MgCd6Te7 in Imm2, no. 44 | PBEsol | theoretical largest eigenvalue gap in the neighborhood of the Fermi level: 0.844 eV | theoretical energy gap between occupied and unoccupied states: 0.844 eV
BaSn2O3 in C2, no. 5, neutral tin self-interstitial (Sn_i), 36-atom cell | HSE06 (remark: doubtful) | theoretical largest eigenvalue gap in the neighborhood of the Fermi level: 0.781 eV